Simulation summary

At the r2SCAN on HSE06 geometries level, the Mg_Hf–Ti_Hf pair in monoclinic hafnium oxide (charge -1, spin 1/2, about C1 symmetry, nucleus: Hf with 7 O at 2.03 to 2.23 Å, 2.17 Å from the atom with the most spin) (remark: this charge is never the stable one; the isotropic part lacks core polarization) shows a ¹⁷⁷Hf Fermi contact hyperfine interaction of -18.7 MHz and a ¹⁷⁷Hf anisotropic hyperfine parameter b (A∥ = a + 2b) of -0.74 MHz. At the HSE06-D3(BJ)//r2SCAN+rVV10 level, the etch step (*O)2Si(OH)2 + H2O(g) + H2O(g) → (*O)Si(OH)3 + *OH + H2O(g) (H2O breaking the Si-O back bond, with a second H2O as the proton's relay; once the site has reacted with 1 H2O) on amorphous SiO₂ surface with 1.4 free OH/nm² (initial coordination shell of the reacting Si: 4 O at 1.61, 1.63, 1.63 and 1.64 Å, scissile bond 1.61 Å, supercell area 1.45 nm²) (remark: not checked against measurements; one patch of a glass that a learned potential made; one site of one small amorphous model; the surface is metastable, as it has a lower form) shows a simultaneous adsorption energy of both reactant molecules (below zero when bound) of -2.16 eV, a reaction energy from separated reactants to separated products of -0.40 eV, a net energy change from separated reactants to separated products at the best site located of -0.67 eV and a reaction energy from separated reactants to adsorbed products of -0.81 eV.